DFT results

With PBEsol, we obtain for GB diffusion of Ge in the Σ5 (210)[001] symmetric tilt GB of fcc Ir (remark: the same calculation in r2SCAN missed its lab check) a vacancy-mediated migration barrier of substitutional Ge on Ir sites along [001], as an Ge–vacancy pair of 1.52 eV, a vacancy-mediated migration barrier of substitutional Ge on Ir sites along [1-20], as an Ge–vacancy pair of 2.05 eV, an activation energy for migration of the Ge interstitial or interstitialcy along [001] of 1.35 eV and an activation energy for migration of the Ge interstitial or interstitialcy along [1-20] of 2.29 eV.